Calculated properties

orthorhombic AlAs2B3NP (Amm2)
functional: GFN1-xTB (tight binding)
bulk modulus B: 138 GPa

rhombohedral Cl6LuNa3 (R-3)
functional: DFT-r2SCAN
CBM effective mass: 0.43 m₀

rock-salt yttrium nitride (Fm-3m), Pt-on-Y substitution, 1 in 16
functional: DFT (LDA)
remark: doubtful
net spin magnetic moment per cell: 0.407 μ_B
largest single-site spin moment (m_max): 0.192 μ_B

Ga7P2As3Sb2 (P1), neutral Sb vacancy (site 1 of 2), 28-atom cell, from the pure elements
functional: DFT-HSE06
remark: doubtful: it includes the strain energy of another functional's geometry
E_f: 3.06 eV

Ta4Mo, (001) film, about 8 Å thick ({100} on the underlying cubic axes), with Zr for the outermost Ta
functional: DFT (LDA)
work function φ: 3.78 eV

trigonal AlInLa (P31m), neutral In-on-Al antisite (next to 6 In and 3 La), 27-atom cell
functional: r2SCAN+SOC
density of states within about 0.4 eV of the Fermi energy: 0.559 states/eV per atom

SrPdAs (P63/mmc), (11-20) surface, 6.4 Å film
functional: HISS
theoretical band gap Eg: 0.00 eV

monoclinic GeS2Se4Sn2 (C2/m), ultrathin sheet, 2 layers
functional: r2SCAN+D3(BJ)-ATM
ionization potential (IP): 6.23 eV

(100)-oriented tetragonal InNp2Pt2 surface (P4/mbm), 11.4 Å film
functional: DFT-PBEsol
work function φ: 3.30 eV

rhombohedral Al8As7P (R3)
functional: DFT-HSE06
theoretical width of the largest electronic gap close to EF: 1.118 eV
theoretical electronic gap between occupied and empty levels: 1.118 eV

VMo (Fd-3m), (110) surface, 8.6 Å film
functional: DFT-r2SCAN
remark: doubtful
density of states within about 0.2 eV of the Fermi energy: 1.008 states/eV per atom

(11-20)-oriented trigonal CdSe3TeZn3 surface (P3m1), 6.2 Å film
functional: DFT-HSE06
surface energy σ: 0.22 J/m2

trigonal BaO6RhTa (P312), Cl-on-O substitution, 16.7% Cl
functional: HLE17
net spin magnetic moment per cell: 1 μ_B
largest single-site spin moment (m_max): 0.589 μ_B

(010)-oriented orthorhombic GeNiZr surface (Pnma), 7.7 Å film
functional: DFT-r2SCAN
theoretical band gap Eg: 0.00 eV

orthorhombic In2Sn2Sr3 (Immm)
functional: SG4
remark: doubtful: it includes the strain energy of another functional's geometry
ΔHf: -0.57 eV per atom

(001)-oriented orthorhombic RuV11 surface (Immm), 6.2 Å film
functional: DFT-HSE06
work function φ: 4.96 eV